compound	space group	system	functional	remark	result	expt.
RuCoBr6	P-31m	-	r2SCAN+rVV10	-	maximum atom-resolved spin moment 2.398 μ_B	-
NiS	Fm-3m	+4.5% uniaxial strain along [111]	DFT (PBE)	-	maximum atom-resolved spin moment 0.390 μ_B; E_strain 7.123 meV/atom; applied uniaxial stress (σ > 0 for tension) 3.922 GPa	unstrained NiS (hexagonal, P63/mmc): ordered moment = 1.7 μB (for Ni, neutron diffraction)
RbNa2FeF5	P4/mbm	-	PBE+U	-	maximum atom-resolved spin moment 3.760 μ_B	-
FeSO4	Pnma	-	B3LYP	-	maximum atom-resolved spin moment 3.679 μ_B	FeSO4 (orthorhombic, Cmcm): ordered moment = 4.1 μB (for Fe, 4.2 K)
Cs2MoHgF6	Fm-3m	-	HSE06 hybrid DFT	-	maximum atom-resolved spin moment 1.136 μ_B	-
dirubidium manganese tetrafluoride	I4/mmm	-	mBJ	-	maximum atom-resolved spin moment 4.670 μ_B	-
ScBi2FeO6	R3	ε_biax = +1% in the (0001) plane	DFT (PBE)	-	maximum atom-resolved spin moment 3.923 μ_B; harmonic mean of the directional hole effective masses 3.325 m_0; E_strain 2.238 meV/atom; average in-plane normal stress (+ tensile, − compressive) 2.615 GPa	-
NaMnW2O8	P2/c	-	PBE+U	-	maximum atom-resolved spin moment 3.880 μ_B	-
cerium(III) oxychloride	P4/nmm	-	DFT (PBE)	-	maximum atom-resolved spin moment 0.977 μ_B	-
Ni7PbO12	R-3	-	PBE+U	-	maximum atom-resolved spin moment 1.720 μ_B	-
neodymium oxide bromide	Cmme	-	HSE06 hybrid DFT	-	maximum atom-resolved spin moment 2.830 μ_B	-
KNa2Fe2F7	I4/mmm	-	r2SCAN meta-GGA	-	maximum atom-resolved spin moment 3.660 μ_B	-
CdMnTe2	P3m1	-	DFT (PBEsol)	not the ground state	maximum atom-resolved spin moment 4.262 μ_B	-
lithium nickel borate	Cc	-	r2SCAN meta-GGA	-	maximum atom-resolved spin moment 1.690 μ_B	-
FeVSbO6	P4_2nm	-	r2SCAN meta-GGA	-	maximum atom-resolved spin moment 4.140 μ_B	-
K2CrMnF10	Pmc2_1	-	r2SCAN meta-GGA	-	maximum atom-resolved spin moment 2.800 μ_B	-
Pd2MnNiO4	C2/m	-	HSE06 hybrid DFT	-	maximum atom-resolved spin moment 2.844 μ_B	-
NiClI	-	sheet, biaxially strained in plane by +2.4%	DFT (PBEsol)	doubtful	maximum atom-resolved spin moment 1.329 μ_B; E_strain 6.648 meV/atom	-
Li2MnGeO5	P4/nmm	-	PBE+U	-	maximum atom-resolved spin moment 2.970 μ_B	-
Ba2SrIrO6	Fm-3m	-	DFT (PBEsol)	-	maximum atom-resolved spin moment 1.380 μ_B	-
Fe2S3O9	P63/m	-	PBE+U	-	maximum atom-resolved spin moment 4.290 μ_B	-
Nd2CuS4	I4/mmm	-	DFT (PBEsol)	-	maximum atom-resolved spin moment 2.939 μ_B	-
Na2BaMn6O14	C2	-	r2SCAN meta-GGA	-	maximum atom-resolved spin moment 3.650 μ_B	-
Sr2Co3O5	C2/m	-	r2SCAN meta-GGA	-	maximum atom-resolved spin moment 2.520 μ_B	-
CdCuAl4O8	F-43m	-	DFT (PBEsol)	-	maximum atom-resolved spin moment 0.562 μ_B	-
Rb7VPAs3	Pmn21	-	DFT (PBE)	-	maximum atom-resolved spin moment 0.000 μ_B	-
Ca6RhCr3O12	R-3	-	PBE+U	-	maximum atom-resolved spin moment 2.930 μ_B	-
Sr2HfRuO6	P4/mmm	-	HSE06 hybrid DFT	-	maximum atom-resolved spin moment 0.606 μ_B	-
LaCeO3	P3m1	ε_biax = +2.4% in the (0001) plane	PBE0	-	maximum atom-resolved spin moment 0.962 μ_B	-
MnIrSi	Pnma	-	DFT (PBE)	-	maximum atom-resolved spin moment 3.390 μ_B	ordered moment = 3.8 μB (for Mn, non-collinear cycloidal magnetic structure, neutron scattering)
Fe2Ni2SiP	Pmc2_1	-	DFT (PBE)	-	maximum atom-resolved spin moment 1.490 μ_B	-
Rb2LiMoF6	Fm-3m	-	RPBE	-	maximum atom-resolved spin moment 3.007 μ_B	-